Calculations on the gas-phase dissociative electron attachment e⁻ + InMe2Br → InMeBr⁻ + CH3 with PBE0-D3(BJ)//ωB97X-D3(BJ) (remark: not checked against measurements) yield a thermochemical threshold energy at 0 K of 0.48 eV.
With ωB97M-V//ωB97X-D3(BJ), we obtain for the gas-phase ion-pair formation e⁻ + PhEt → Ph⁻ + C2H5⁺ + e⁻ (parent molecule: ethylbenzene) (remark: not checked against measurements) a thermochemical threshold energy at 0 K of 11.22 eV.
With ωB97M-V//ωB97X-D3(BJ), we obtain for the reaction CHFClI(g) + e⁻ → CFClI⁺(g) + H⁻(g) + e⁻ (remark: not checked against measurements) a thermochemical threshold energy at 0 K of 11.14 eV.
Calculations on the gas-phase dissociative electron attachment e⁻ + NbMe5 → NbMe4⁻ + CH3 with ωB97M-V//ωB97X-D3(BJ) (remark: not checked against measurements) yield a thermochemical threshold energy at 0 K of 1.12 eV.
With ωB97M-V//ωB97X-D3(BJ), we obtain for the gas-phase dissociative ionization e⁻ + InO(OH) → In(OH) + O⁺ + 2 e⁻ (remark: not checked against measurements) a thermochemical threshold energy at 0 K of 16.02 eV.
Calculations on the Cl-loss channel forming GeHF2⁻ in DEA to gaseous GeHF2Cl with CCSD(T)//ωB97X-D3(BJ) (remark: not checked against measurements) yield a thermochemical threshold energy at 0 K of 1.54 eV.
Calculations on the gas-phase ion-pair formation e⁻ + AsCl2(SH) → AsCl2⁺ + SH⁻ + e⁻ with r2SCAN-D4//ωB97X-D3(BJ) (remark: not checked against measurements) yield a thermochemical threshold energy at 0 K of 8.90 eV.
With PBE0-D3(BJ)//ωB97X-D3(BJ), we obtain for the gas-phase dissociative ionization e⁻ + Ru(acac)(CO) → Ru(CO) + acac⁺ (rearranged) + 2 e⁻ (acac: acetylacetonato) (remark: not checked against measurements) a thermochemical threshold energy at 0 K of 12.13 eV.
Calculations on the production of OH⁻ plus MoCl2 by dissociative attachment of a free electron to vapor-phase MoCl2(OH) with B2GP-PLYP-D3(BJ)//ωB97X-D3(BJ) (remark: not checked against measurements) yield a thermochemical threshold energy at 0 K of 2.58 eV.
With r2SCAN-D4//ωB97X-D3(BJ), we obtain for the gas-phase dissociative ionization e⁻ + Se(vinyl)Cl → Se(vinyl) + Cl⁺ + 2 e⁻ (remark: not checked against measurements) a thermochemical threshold energy at 0 K of 15.56 eV.
Calculations on the ionizing electron–Zn(SiH3)2 collision in the gas phase that yields the Zn(SiH3) cation, a neutral SiH3 fragment and 2 free electrons with PBE0-D3(BJ)//ωB97X-D3(BJ) (remark: not checked against measurements) yield a thermochemical threshold energy at 0 K of 9.65 eV.
With r2SCAN-D4//ωB97X-D3(BJ), we obtain for the gas-phase dissociative ionization e⁻ + LaCl3(NHMe2) → LaCl2(NHMe2) + Cl⁺ + 2 e⁻ (remark: not checked against measurements) a thermochemical threshold energy at 0 K of 18.61 eV.
Calculations on the EI fragmentation Pb(OH)2 + e⁻ → [OH]⁺ + Pb(OH) + 2e⁻ (gas phase) with PBE0-D3(BJ)//ωB97X-D3(BJ) (remark: not checked against measurements) yield a thermochemical threshold energy at 0 K of 16.25 eV.
Calculations on dissociative electron attachment to gas-phase TeF3 yielding F⁻ and TeF2 with r2SCAN-D4//ωB97X-D3(BJ) (remark: not checked against measurements) yield a thermochemical threshold energy at 0 K of 0.24 eV.
With B2GP-PLYP-D3(BJ)//ωB97X-D3(BJ), we obtain for the gas-phase dissociative electron attachment e⁻ + HfMe(NMe2) → Hf(NMe2) + CH3⁻ (remark: not checked against measurements; the spin-orbit correction may lower a closed shell slightly too much) a thermochemical threshold energy at 0 K of 3.07 eV.
With B2GP-PLYP-D3(BJ)//ωB97X-D3(BJ), we obtain for the gas-phase EI fragmentation CH3CHF2 + e⁻ → [CHF2CH2]⁺ (rearrangement ion) + H + 2e⁻ (parent molecule: 1,1-difluoroethane) (remark: this method's mean absolute error is over its lab check's limit) a thermochemical threshold energy at 0 K of 11.94 eV.
With r2SCAN-D4//ωB97X-D3(BJ), we obtain for the gas-phase dissociative electron attachment e⁻ + SiMe2(iPr) → SiMe2 + iPr⁻ (remark: not checked against measurements) a thermochemical threshold energy at 0 K of 2.83 eV.
Calculations on the gas-phase dissociative electron attachment e⁻ + SnMeBr → SnMe⁻ + Br with ωB97M-V//ωB97X-D3(BJ) (remark: not checked against measurements) yield a thermochemical threshold energy at 0 K of 2.54 eV.
Calculations on the gas-phase dissociative electron attachment e⁻ + Bi(vinyl)2 → Bi(vinyl)⁻ + C2H3 with B2GP-PLYP-D3(BJ)//ωB97X-D3(BJ) (remark: not checked against measurements) yield a thermochemical threshold energy at 0 K of 1.06 eV.
With ωB97M-V//ωB97X-D3(BJ), we obtain for the gas-phase dissociative electron attachment e⁻ + MoO2Cl2(NHMe2) → MoOCl2(NHMe2)⁻ + O (remark: not checked against measurements; far from the other functionals) a thermochemical threshold energy at 0 K of 4.09 eV.
Calculations on the EI fragmentation Sc(SiH3)Cl2 + e⁻ → [SiH3]⁺ + ScCl2 + 2e⁻ (gas phase) with ωB97M-V//ωB97X-D3(BJ) (remark: not checked against measurements; unsure, as CCSD(T) disagrees) yield a thermochemical threshold energy at 0 K of 10.33 eV.
Calculations on the reaction PCl4(g) + e⁻ → PCl3⁺(g) + Cl⁻(g) + e⁻ with ωB97M-V//ωB97X-D3(BJ) (remark: not checked against measurements) yield a thermochemical threshold energy at 0 K of 7.11 eV.
Calculations on the gas-phase dissociative ionization e⁻ + ZnEt(OtBu) → Zn(OtBu) + C2H5⁺ + 2 e⁻ with ωB97M-V//ωB97X-D3(BJ) (remark: not checked against measurements) yield a thermochemical threshold energy at 0 K of 10.98 eV.
Calculations on the fragmentation of an isolated GeH2(CF3) molecule into GeH2⁻ and CF3 upon electron attachment with CCSD(T)//ωB97X-D3(BJ) (remark: not checked against measurements) yield a thermochemical threshold energy at 0 K of 1.03 eV.
With PBE0-D3(BJ)//ωB97X-D3(BJ), we obtain for dissociative electron attachment to gas-phase AlH3 yielding H⁻ and AlH2 (remark: not checked against measurements) a thermochemical threshold energy at 0 K of 2.79 eV.
With ωB97M-V//ωB97X-D3(BJ), we obtain for the reaction ReO2H(g) + e⁻ → ReO2⁺(g) + H⁻(g) + e⁻ (remark: not checked against measurements; a ground state's spin is unsure) a thermochemical threshold energy at 0 K of 11.91 eV.
With B2GP-PLYP-D3(BJ)//ωB97X-D3(BJ), we obtain for the gas-phase dissociative electron attachment e⁻ + Ru(C6H6)(chd) → Ru(chd)⁻ + C6H6 (chd: 1,3-cyclohexadiene) (remark: not checked against measurements) a thermochemical threshold energy at 0 K of 3.11 eV.
With r2SCAN-D4//ωB97X-D3(BJ), we obtain for the gas-phase dissociative ionization e⁻ + SiMe(OEt) → Si(OEt)⁺ + CH3 + 2 e⁻ (remark: not checked against measurements) a thermochemical threshold energy at 0 K of 9.15 eV.
With r2SCAN-D4//ωB97X-D3(BJ), we obtain for the gas-phase dissociative electron attachment e⁻ + PhOMe → Ph + OCH3⁻ (parent molecule: anisole) (remark: not checked against measurements) a thermochemical threshold energy at 0 K of 2.60 eV.
With PBE0-D3(BJ)//ωB97X-D3(BJ), we obtain for the gas-phase dissociative ionization e⁻ + YCp3 → YCp2 + Cp⁺ + 2 e⁻ (remark: not checked against measurements) a thermochemical threshold energy at 0 K of 12.19 eV.
Calculations on the reaction CF3SH(g) + e⁻ → CF2SH⁺(g) + F⁻(g) + e⁻ (parent molecule: trifluoromethanethiol) with B2GP-PLYP-D3(BJ)//ωB97X-D3(BJ) (remark: not checked against measurements) yield a thermochemical threshold energy at 0 K of 9.30 eV.
With ωB97M-V//ωB97X-D3(BJ), we obtain for the gas-phase dissociative electron attachment e⁻ + MoCl3(OtBu) → MoCl2(OtBu)⁻ + Cl (remark: not checked against measurements) a thermochemical threshold energy at 0 K of 1.68 eV.